Calculated properties

r²SCAN predicts that Y2GeRuO8 (C2) (remark: without LO-TO splitting) has a highest optical phonon frequency at Γ of 796 cm-1.
r²SCAN gives Cu3V2O8 (P21/c) (remark: without LO-TO splitting) a highest optical phonon frequency at Γ of 896 cm-1.
r²SCAN predicts that Na2LiAlF6 (P21/c) (remark: without LO-TO splitting) has a highest optical phonon frequency at Γ of 642 cm-1.
r²SCAN+rVV10 predicts that PbCl2-type europium(II) chloride (remark: without LO-TO splitting) has a highest optical phonon frequency at Γ of 227 cm-1.
r²SCAN predicts that perovskite potassium zinc fluoride (Pm-3m) (remark: without LO-TO splitting) has a highest optical phonon frequency at Γ of 425 cm-1. Experimentally, KZnF3 (Pm-3m) has a highest zone-centre phonon of 440 cm⁻¹ (cubic perovskite, highest of three infrared-active f1u modes, infrared absorption).
r²SCAN+rVV10 predicts that C16H12NiO12 (P-1) (remark: without LO-TO splitting) has a highest optical phonon frequency at Γ of 3592 cm-1.
r²SCAN+rVV10 predicts that PrOI (P4/nmm) (remark: without LO-TO splitting) has a highest optical phonon frequency at Γ of 478 cm-1.
r²SCAN+rVV10 gives Ba2MgP2 (Ibam) (remark: without LO-TO splitting) a highest optical phonon frequency at Γ of 332 cm-1.
r²SCAN gives Mg2CdO3 (P-3m1) (remark: without LO-TO splitting) a highest optical phonon frequency at Γ of 600 cm-1.
r²SCAN predicts that Ga4NbO8 (C2/m) (remark: without LO-TO splitting) has a highest optical phonon frequency at Γ of 804 cm-1.
r²SCAN predicts that tetragonal pentatantalum trisilicide (remark: without LO-TO splitting) has a highest optical phonon frequency at Γ of 408 cm-1.
r²SCAN gives Ni2FeSe4 (C2/m) (remark: without LO-TO splitting) a highest optical phonon frequency at Γ of 229 cm-1.